DFT results

At the HISS level, a Si dangling bond (backed by three N) near the interface of SiO2 on Si3N4 (6.8 Å into the amorphous Si3N4 from interface 1, Fermi level at the VBM of amorphous Si3N4, against H2 molecules) (remark: one site in one model; not checked against measurements) shows an E_form(q = +1) with respect to the H-passivated site of -2.55 eV.

According to PBE0-D3(BJ)/SMD//B3LYP-D4, the reaction in water in which HO2⁻ retains its O–O bond while cleaving the Si–O bond of a Si(OH)3-OSiH3 cluster used to model SiO2 (3 additional explicit H₂O, etchant at 1 mol L⁻¹, associative reaction path) (remark: this method missed its lab check; the change with temperature is unreliable) has a log10 of the per-bond transition state theory rate in s⁻¹ at 80 °C in 1 M etchant of 2.4.

According to HSE06, a missing Ga atom adjacent to a Ge dopant on a Ga site (V(Ga)–Ge(Ga)) in hexagonal GaN (ground-state configuration along the migration path) (remark: a rival form or path lies close; not checked against measurements) has a P_min (q = -2, E_F at VBM), lowest principal value of the elastic dipole tensor P_ij (P > 0 for expansion) of 1.2 eV, an intermediate principal value of the force dipole tensor (elastic dipole, positive for dilation of the crystal) in the -2 charge state, E_F at the valence band top of 1.6 eV and a largest principal value of the elastic dipole tensor in charge state -2 with the Fermi level at the VBM (positive for lattice expansion) of 4.9 eV.

At the r2SCAN level, an O atom (bonded to 2 Ga and 1 Zn; 3.73 Å from the defect) at interstitial H (charge -1; as a hydroxyl; nearest metals Ga at 2.5 Å, In at 2.8 Å, Zn at 3.1 Å, Ga at 3.2 Å and Zn at 5.4 Å) in underdense amorphous InGaZnO4 of density 5.24 g/cm³ (remark: such values missed their lab check; a learned potential made the glass; it may ionize in a larger cell; metals trap two of the electrons, and in HSE06 such forms are almost never as stable as charge +1; includes a lasting rearrangement of the glass) shows a NQCC C_Q for ¹⁷O of 5.36 MHz and an EFG asymmetry parameter η of 0.24.

At the DD-PBE0 on r2SCAN geometries level, an extra Sb atom in organosilicate glass (SiCOH) with two methyl groups to three Si (Fermi level at mid-gap) (remark: not checked against measurements; the glass is a bond-switching model) shows a most stable charge state of 0.00 e.

At the r2SCAN-D4//ωB97X-D3(BJ) level, the gas-phase electron–SnClBr3 collision process yielding the SnBr3⁺ fragment ion, a neutral Cl atom and 2 free electrons (remark: not checked against measurements) shows a minimum energy thermochemically required for the reaction at 0 K of 11.72 eV.

At the r2SCAN+rVV10 level, AlN with dual cation substitution by Zn (8.33%) and Si (8.33%) in the layered-hexagonal (h-BN-type) phase, layers held planar (epitaxially strained to the (0001) plane of the wurtzite phase at +1% biaxial strain, single Al40Zn4Si4N48 SQS) shows an effective coordination number of Al of 3.7, a mean Al bond length of 1.844 Å, an effective coordination number of Zn of 3.5, a mean Zn bond length of 1.919 Å, an effective coordination number of Si of 3.6 and a mean Si bond length of 1.753 Å.

According to transition-state theory on r2SCAN+rVV10, HCOOH adsorbed on bare TiN(100) surface (1.16 nm² of surface per supercell) (remark: not checked against measurements) has an E_a(molecular desorption, 250 °C) in the Arrhenius rate law of 1.15 eV, a log10 of the attempt frequency for molecular desorption in s⁻¹ at 250 °C of 17.1, a log10(k_des/s⁻¹) for molecular desorption at 150 °C of 3.4, a log10(k_des/s⁻¹) for molecular desorption at 250 °C of 6.1, a log10(k_des/s⁻¹) for molecular desorption at 350 °C of 7.8 and a log10(k_des/s⁻¹) for molecular desorption at 450 °C of 9.1.

According to r2SCAN ΔSCF on r2SCAN+rVV10 geometries, an O atom (in Cl2OV; bonded to V; accepting an H bond from O) of the adsorbed product of the step O-H* + VOCl3 → O-VOCl2* + HCl on hydroxylated α-cristobalite SiO2(101) (single silanols, 4.9 OH/nm²) (coverage = 0.61/nm2) (remark: not checked against measurements; the product may have lower forms) has a ΔE_B(O 1s) relative to V-bonded O in VOCl3 gas of -0.78 eV, an initial-state contribution to the O 1s core-level shift relative to O bonded to V in gas-phase VOCl3 of -0.06 eV and a final-state component ΔE_final of the O 1s shift from O bonded to V in VOCl3 gas of -0.72 eV.

At the PBEsol on rescaled r2SCAN geometries level, a freestanding 0.44 nm thick membrane with (101) surface orientation, made of Al3Ti (I4/mmm) (D022 structure, 5 atomic layers, both faces Al-terminated and cut 0.87 Å above the next Al layer) (remark: not checked against measurements) shows a per-atom excess energy E_exc vs. bulk (0 K, extra atoms vs. Al metal) of 0.770 eV/atom and an excess energy per unit nominal surface area at 0 K with metallic aluminum as the reference for surplus atoms of 1.73 J/m^2.

At the rev-vdW-DF2 level, the BH2 adsorbate on Co(0001) shows a shortest B–Co bond length between adsorbate and surface of 1.93 Å, a shortest H–Co bond length between adsorbate and surface of 1.60 Å and a longest B-H bond length in the adsorbate of 1.36 Å.

At the PBE0-D3(BJ)//ωB97X-D3(BJ) level, the gas-phase ion-pair formation e⁻ + HfCl2(OEt) → HfCl(OEt)⁺ + Cl⁻ + e⁻ (remark: not checked against measurements) shows a minimum energy thermochemically required for the reaction at 0 K of 8.30 eV.

At the r2SCAN + SOC level, ZrRhSn (P-62m) (r2SCAN lattice parameters and atomic positions) shows a resistivity–mean free path product for transport along a, constant-λ approximation of 242 ×10⁻¹⁶ Ω m², a c-axis ρ₀λ figure of merit in the constant-mean-free-path approximation of 12.9 ×10⁻¹⁶ Ω m² and a resistivity scaling figure of merit ρλ (constant-λ approximation, from orientation-averaged σ) of 35.0 ×10⁻¹⁶ Ω m².

According to r2SCAN with HSE06 band edges, a Ti interstitial defect (Ti(i)) in ordered Hf0.5Zr0.5O2 (Cmmm) (remark: a lower state may be missing; less sure for a partly filled d or f shell; a charge may not be stable; the host's gap may be too narrow) has an ε(+/0) − E_v of 4.70 eV, an E_c − ε(+/0) of 0.60 eV, an ε(0/−) − E_v of 4.71 eV and an E_c − ε(0/−) of 0.59 eV.

According to transition-state theory on rev-vdW-DF2//r2SCAN+rVV10, the reaction SnCl4 → SnCl3* + Cl* on clean p(2×2)-reconstructed Si(100) surface with asymmetric dimers (surface cell area 1.18 nm², p = 10 Pa) (remark: this method missed its lab check on sticking probabilities; a lower, reacted state exists; an upper limit; no saddle was found) has a common logarithm of the net per-site reaction rate in s⁻¹ at 150 °C, competition from other reactions ignored of 4.2, a common logarithm of the net per-site reaction rate in s⁻¹ at 250 °C, competition from other reactions ignored of 4.2, a common logarithm of the net per-site reaction rate in s⁻¹ at 350 °C, competition from other reactions ignored of 4.1 and a common logarithm of the net per-site reaction rate in s⁻¹ at 450 °C, competition from other reactions ignored of 4.1.

According to r2SCAN-D4/SMD//B3LYP-D4 with no outer waters, the aqueous conversion of [Ru(C6H4O2)(H2O)4]⁺ (octahedral, doublet, ligand bound by 2 phenolic O) to [Ru(C6H5O2)(OH)(H2O)4]⁺ (octahedral, doublet, ligand bound by 1 phenolic O, protonated at phenolic O) (balanced by liquid water; ligand, in any protonation state: catecholate) (remark: not checked against measurements) has a standard Gibbs free energy change at 25 °C of 37.2 kJ mol⁻¹.

According to r2SCAN, an Cu atom occupying an Zr site in amorphous Ni50Zr50 (site-averaged) (remark: a learned potential made the glass) has a q_Bader(Cu) of -0.51 e, a Bader volume of Cu of 15.9 Å^3, a m_Cu of 0.0 Bohr magnetons and a NN distance around Cu of 2.52 Å.

According to r2SCAN, an O atom (bonded to 4 Zn; 2.66 Å from the defect) at interstitial H (charge -1; as H on metal; nearest metals Zn at 1.7 Å, Zn at 1.8 Å, Zn at 2.2 Å, Zn at 2.7 Å and Zn at 2.9 Å) in amorphous phase of In-Ga-Zn-O with 1:1:4 cation stoichiometry (remark: such values missed their lab check; a learned potential made the glass; usually not the lowest form at this charge) has a NQCC C_Q for ¹⁷O of 0.66 MHz and an EFG asymmetry parameter η of 0.73.

At the r2SCAN-D4//ωB97X-D3(BJ) level, the complex formed between SiCl3(CH2CH2CH3) and Si(NH2)3 in the gas phase before they react to yield SiCl2(CH2CH2CH3) and SiCl(NH2)3 (doublet; second reactant: a molecular model of a K centre, which is a threefold Si with an unpaired electron; surface modeled: silicon nitride) (remark: not checked against measurements) shows a 298 K enthalpy referenced to the isolated reactants of -19.4 kJ mol⁻¹.

According to scalar-relativistic r2SCAN, the isolated neutral Br–Pd diatomic system (most stable electronic state found) has an E_HOMO at R = 2.2 Å of -5.87 eV.

At the r2SCAN level, F on C's site in 4H-SiC (P63mc) (in its lowest form at each charge) (remark: not checked against measurements) shows a P_min (q = +3, E_F at VBM), lowest principal value of the elastic dipole tensor P_ij (P > 0 for expansion) of -1.4 eV, an intermediate principal value of the force dipole tensor (elastic dipole, positive for dilation of the crystal) in the +3 charge state, E_F at the valence band top of 10.6 eV and a largest principal value of the elastic dipole tensor in charge state +3 with the Fermi level at the VBM (positive for lattice expansion) of 12.7 eV.

At the transition-state theory on rev-vdW-DF2//r2SCAN+rVV10 level, bis(cyclopentadienyl)ruthenium adsorbed on a full inhibitor layer of butanal (bound by butanal → C4H8O*; 0.9 per nm²) on a-Si3N4 with an areal density of 4.3 per nm² for NH2 and 4.3 per nm² for NH (1.16 nm² of surface per supercell) (remark: not checked against measurements; one patch of a glass that a learned potential made; the slab has a lower form; with estimated vibrations) shows an E_a(molecular desorption, 250 °C) in the Arrhenius rate law of 0.68 eV, a log10(k_des/s⁻¹) for molecular desorption at 150 °C of 8.2, a log10(k_des/s⁻¹) for molecular desorption at 250 °C of 9.7 and a log10(k_des/s⁻¹) for molecular desorption at 350 °C of 10.8.

At the r2SCAN ΔSCF on r2SCAN+rVV10 geometries level, a Pd atom (bonded to 4 O) of gaseous bis(acetylacetonato)palladium (Pd(acac)2) (molecule in isolation) (remark: its lab check passed, but lacked some of these elements; its calibration, in a metal, may not carry over; less sure for a transition metal in a compound) shows a Pd 3d5/2 core ionization energy (vacuum-level reference, calibrated using one measured peak) of 343.31 eV.

At the r2SCAN with HSE06 band edges level, an Au interstitial defect (Au(i)) in m-HfO2 (remark: a lower state may be missing; spin-orbit coupling matters here, and is left out; less sure for a partly filled d or f shell; the carriers may be the host's own; a charge may not be stable; the host's gap may be too narrow) shows an ε(2+/+) − E_v of 2.08 eV and an E_c − ε(2+/+) of 3.60 eV.